First-principles data

compound & system & method & remark & result \\
\hline
aluminum antimonide AlSb & silicon replacing antimony (SiSb), charge -1, no free-carrier scattering, 1e20 defects/cm³, 300 K, relaxation-time approximation & r2SCAN + T-matrix and Boltzmann transport & this method missed its lab check on dopants that give free carriers; the defect's scattering is probably a little low & phonon frequency at 50% cumulative lattice thermal conductivity 1.3 THz; phonon mean free path at 50% cumulative thermal conductivity 420 nm \\
gas-phase reaction TiCp(OiPr)3 → TiCpH(OiPr)2 + Me2CO & - & ωB97M(2)//PBE0-D3(BJ) & not checked against measurements & ΔH‡_298K for a single step 204.6 kJ mol⁻¹ \\
Cu substituting for Al at the Σ5 (210)[001] symmetric tilt grain boundary in L12 Al3Sc & one solute atom per 1.12 nm² & PBEsol & not checked against measurements & Rice-Wang strengthening energy per solute atom (positive = strengthening, negative = embrittling), solute in its most stable site on either fracture surface 0.69 eV \\
amorphous mixed oxide of indium, gallium and zinc in the atomic proportions 1:1:4 & O atom (bonded to 1 Ga and 3 Zn; 3.73 Å from the defect) at interstitial H (charge +1; as a hydroxyl; nearest metals In at 2.5 Å, Zn at 2.5 Å, Zn at 2.5 Å, Zn at 2.7 Å and In at 2.8 Å) & r2SCAN & such values missed their lab check; a learned potential made the glass; includes a lasting rearrangement of the glass & C_Q(¹⁷O) -2.57 MHz; asymmetry ηQ of the quadrupole coupling tensor 0.77 \\